- Ba₂RhPtGa in P4/nmm: r²SCAN plasma frequency 2.22 eV, rms Fermi velocity 3.17 ×10⁵ m/s, resistivity times mean free path 39.9 ×10⁻¹⁶ Ω m², lowest plasma frequency 1.18 eV, highest plasma frequency 2.58 eV, resistivity times mean free path along best axis 32.9 ×10⁻¹⁶ Ω m²
- Sr2MgAl2 in Immm: r²SCAN plasma frequency 3.73 eV, rms Fermi velocity 5.40 ×10⁵ m/s, resistivity times mean free path 20.5 ×10⁻¹⁶ Ω m², lowest plasma frequency 2.32 eV, highest plasma frequency 4.54 eV, resistivity times mean free path along best axis 14.6 ×10⁻¹⁶ Ω m²
- Cd2InBi5 in Cm: r2SCAN+rVV10 plasma frequency 3.94 eV, rms Fermi velocity 6.69 ×10⁵ m/s, resistivity times mean free path 22.6 ×10⁻¹⁶ Ω m², lowest plasma frequency 3.68 eV, highest plasma frequency 4.07 eV, resistivity times mean free path along best axis 21.3 ×10⁻¹⁶ Ω m²
- La₂Rh₄PdAs₃ in P4̄m2: r²SCAN plasma frequency 2.80 eV, rms Fermi velocity 3.53 ×10⁵ m/s, resistivity times mean free path 23.7 ×10⁻¹⁶ Ω m², lowest plasma frequency 2.13 eV, highest plasma frequency 3.09 eV, resistivity times mean free path along best axis 20.1 ×10⁻¹⁶ Ω m²
- Ca₂LaAl₆ in P6/mmm: r²SCAN plasma frequency 4.20 eV, rms Fermi velocity 5.83 ×10⁵ m/s, resistivity times mean free path 17.1 ×10⁻¹⁶ Ω m², lowest plasma frequency 3.46 eV, highest plasma frequency 5.39 eV, resistivity times mean free path along best axis 10.7 ×10⁻¹⁶ Ω m²
- Y2IrInC in P4/mmm: r²SCAN plasma frequency 5.10 eV, rms Fermi velocity 6.72 ×10⁵ m/s, resistivity times mean free path 13.3 ×10⁻¹⁶ Ω m², lowest plasma frequency 4.61 eV, highest plasma frequency 5.95 eV, resistivity times mean free path along best axis 10.1 ×10⁻¹⁶ Ω m²
- Rb₂Cd₃SnP₄ in Cm: r2SCAN+rVV10 plasma frequency 0.51 eV, rms Fermi velocity 2.65 ×10⁵ m/s, resistivity times mean free path 569 ×10⁻¹⁶ Ω m², lowest plasma frequency 0.12 eV, highest plasma frequency 0.67 eV, resistivity times mean free path along best axis 347 ×10⁻¹⁶ Ω m²
- YScNi₂Al in Imm2: r²SCAN plasma frequency 3.86 eV, rms Fermi velocity 4.15 ×10⁵ m/s, resistivity times mean free path 14.6 ×10⁻¹⁶ Ω m², lowest plasma frequency 2.43 eV, highest plasma frequency 5.12 eV, resistivity times mean free path along best axis 9.67 ×10⁻¹⁶ Ω m²
- SmNiP in P6₃/mmc: r²SCAN plasma frequency 3.21 eV, rms Fermi velocity 3.48 ×10⁵ m/s, resistivity times mean free path 17.8 ×10⁻¹⁶ Ω m², lowest plasma frequency 2.24 eV, highest plasma frequency 3.60 eV, resistivity times mean free path along best axis 14.5 ×10⁻¹⁶ Ω m²
- V₆FeSi in Pm3̄: r²SCAN plasma frequency 2.66 eV, rms Fermi velocity 2.00 ×10⁵ m/s, resistivity times mean free path 15.3 ×10⁻¹⁶ Ω m²
- Sr₃RhC₄ in C2/m: r²SCAN plasma frequency 2.22 eV, rms Fermi velocity 3.49 ×10⁵ m/s, resistivity times mean free path 38.0 ×10⁻¹⁶ Ω m², lowest plasma frequency 1.94 eV, highest plasma frequency 2.46 eV, resistivity times mean free path along best axis 33.2 ×10⁻¹⁶ Ω m²
- BaAu2SbSe4 in I222: r2SCAN+rVV10 plasma frequency 0.95 eV, rms Fermi velocity 1.78 ×10⁵ m/s, resistivity times mean free path 108 ×10⁻¹⁶ Ω m², lowest plasma frequency 0.73 eV, highest plasma frequency 1.07 eV, resistivity times mean free path along best axis 85.7 ×10⁻¹⁶ Ω m²
- ScHf₃As₄ in I4/mmm: r²SCAN plasma frequency 5.27 eV, rms Fermi velocity 7.60 ×10⁵ m/s, resistivity times mean free path 14.1 ×10⁻¹⁶ Ω m², lowest plasma frequency 3.70 eV, highest plasma frequency 5.90 eV, resistivity times mean free path along best axis 11.6 ×10⁻¹⁶ Ω m²
- MgPd₇Au₄ in P1̄: r²SCAN plasma frequency 4.16 eV, rms Fermi velocity 4.64 ×10⁵ m/s, resistivity times mean free path 15.9 ×10⁻¹⁶ Ω m², lowest plasma frequency 3.59 eV, highest plasma frequency 4.81 eV, resistivity times mean free path along best axis 13.0 ×10⁻¹⁶ Ω m²
- La6Ru3Ag in P21/m: r²SCAN plasma frequency 1.89 eV, rms Fermi velocity 2.48 ×10⁵ m/s, resistivity times mean free path 36.9 ×10⁻¹⁶ Ω m², lowest plasma frequency 1.75 eV, highest plasma frequency 2.13 eV, resistivity times mean free path along best axis 29.3 ×10⁻¹⁶ Ω m²
- AuGaGe in P6₃mc: r²SCAN plasma frequency 4.46 eV, rms Fermi velocity 8.12 ×10⁵ m/s, resistivity times mean free path 20.6 ×10⁻¹⁶ Ω m², lowest plasma frequency 3.28 eV, highest plasma frequency 4.95 eV, resistivity times mean free path along best axis 17.3 ×10⁻¹⁶ Ω m²
- NbVS₅ in P2₁/m: r2SCAN+rVV10 plasma frequency 1.91 eV, rms Fermi velocity 3.13 ×10⁵ m/s, resistivity times mean free path 48.5 ×10⁻¹⁶ Ω m², lowest plasma frequency 0.28 eV, highest plasma frequency 3.22 eV, resistivity times mean free path along best axis 17.3 ×10⁻¹⁶ Ω m²
- FeTi₄S₈ in C2/m: r²SCAN plasma frequency 1.88 eV, rms Fermi velocity 2.35 ×10⁵ m/s, resistivity times mean free path 35.1 ×10⁻¹⁶ Ω m², lowest plasma frequency 1.48 eV, highest plasma frequency 2.14 eV, resistivity times mean free path along best axis 27.7 ×10⁻¹⁶ Ω m²
- FeNiAl₅ in Amm2: r²SCAN plasma frequency 1.91 eV, rms Fermi velocity 3.33 ×10⁵ m/s, resistivity times mean free path 48.9 ×10⁻¹⁶ Ω m², lowest plasma frequency 1.46 eV, highest plasma frequency 2.27 eV, resistivity times mean free path along best axis 37.7 ×10⁻¹⁶ Ω m²
- Sr4SbAs2 in I-42d: r2SCAN+rVV10 plasma frequency 1.70 eV, rms Fermi velocity 1.94 ×10⁵ m/s, resistivity times mean free path 37.7 ×10⁻¹⁶ Ω m², lowest plasma frequency 1.68 eV, highest plasma frequency 1.71 eV, resistivity times mean free path along best axis 37.5 ×10⁻¹⁶ Ω m²
- K₂Cd₃SnP₄ in Cm: r2SCAN+rVV10 plasma frequency 0.49 eV, rms Fermi velocity 2.66 ×10⁵ m/s, resistivity times mean free path 616 ×10⁻¹⁶ Ω m², lowest plasma frequency 0.12 eV, highest plasma frequency 0.64 eV, resistivity times mean free path along best axis 374 ×10⁻¹⁶ Ω m²
- SrIr₂Al₂ in P4/nmm: r²SCAN plasma frequency 3.84 eV, rms Fermi velocity 5.57 ×10⁵ m/s, resistivity times mean free path 19.8 ×10⁻¹⁶ Ω m², lowest plasma frequency 2.48 eV, highest plasma frequency 4.36 eV, resistivity times mean free path along best axis 15.5 ×10⁻¹⁶ Ω m²
- La3Co4Ga2 in C2/m: r²SCAN plasma frequency 1.70 eV, rms Fermi velocity 1.93 ×10⁵ m/s, resistivity times mean free path 36.3 ×10⁻¹⁶ Ω m², lowest plasma frequency 1.11 eV, highest plasma frequency 2.06 eV, resistivity times mean free path along best axis 28.3 ×10⁻¹⁶ Ω m²
- Sc₂TiB₆ in P6/mmm: r²SCAN plasma frequency 4.81 eV, rms Fermi velocity 5.52 ×10⁵ m/s, resistivity times mean free path 12.2 ×10⁻¹⁶ Ω m², lowest plasma frequency 4.22 eV, highest plasma frequency 5.08 eV, resistivity times mean free path along best axis 10.9 ×10⁻¹⁶ Ω m²
- CaNi₂Si in P6₃/mmc: r²SCAN plasma frequency 5.50 eV, rms Fermi velocity 6.00 ×10⁵ m/s, resistivity times mean free path 10.2 ×10⁻¹⁶ Ω m², lowest plasma frequency 2.60 eV, highest plasma frequency 6.49 eV, resistivity times mean free path along best axis 7.50 ×10⁻¹⁶ Ω m²
- HoNiP in P6₃/mmc: r²SCAN plasma frequency 3.64 eV, rms Fermi velocity 4.30 ×10⁵ m/s, resistivity times mean free path 17.0 ×10⁻¹⁶ Ω m², lowest plasma frequency 3.20 eV, highest plasma frequency 3.84 eV, resistivity times mean free path along best axis 16.3 ×10⁻¹⁶ Ω m²
- NiSnSe4 in Imma: r²SCAN plasma frequency 0.96 eV, rms Fermi velocity 2.04 ×10⁵ m/s, resistivity times mean free path 122 ×10⁻¹⁶ Ω m², lowest plasma frequency 0.67 eV, highest plasma frequency 1.31 eV, resistivity times mean free path along best axis 63.9 ×10⁻¹⁶ Ω m²
- BaAg₃Ga in Imma: r²SCAN plasma frequency 3.30 eV, rms Fermi velocity 5.43 ×10⁵ m/s, resistivity times mean free path 25.8 ×10⁻¹⁶ Ω m², lowest plasma frequency 3.24 eV, highest plasma frequency 3.40 eV, resistivity times mean free path along best axis 23.4 ×10⁻¹⁶ Ω m²
- Rh₂NiGe in Fmmm: r²SCAN plasma frequency 3.41 eV, rms Fermi velocity 2.75 ×10⁵ m/s, resistivity times mean free path 12.9 ×10⁻¹⁶ Ω m², lowest plasma frequency 3.05 eV, highest plasma frequency 3.79 eV, resistivity times mean free path along best axis 10.7 ×10⁻¹⁶ Ω m²
- Gd2GaGe in Amm2: r²SCAN plasma frequency 3.27 eV, rms Fermi velocity 5.27 ×10⁵ m/s, resistivity times mean free path 25.1 ×10⁻¹⁶ Ω m², lowest plasma frequency 2.40 eV, highest plasma frequency 4.39 eV, resistivity times mean free path along best axis 14.0 ×10⁻¹⁶ Ω m²
- TiPtP in P-62m: r²SCAN plasma frequency 2.62 eV, rms Fermi velocity 2.37 ×10⁵ m/s, resistivity times mean free path 19.1 ×10⁻¹⁶ Ω m², lowest plasma frequency 2.53 eV, highest plasma frequency 2.79 eV, resistivity times mean free path along best axis 16.6 ×10⁻¹⁶ Ω m²
- Zr₆PdBi₂ in P6̄2m: r²SCAN plasma frequency 3.14 eV, rms Fermi velocity 3.63 ×10⁵ m/s, resistivity times mean free path 18.6 ×10⁻¹⁶ Ω m², lowest plasma frequency 1.65 eV, highest plasma frequency 4.92 eV, resistivity times mean free path along best axis 7.74 ×10⁻¹⁶ Ω m²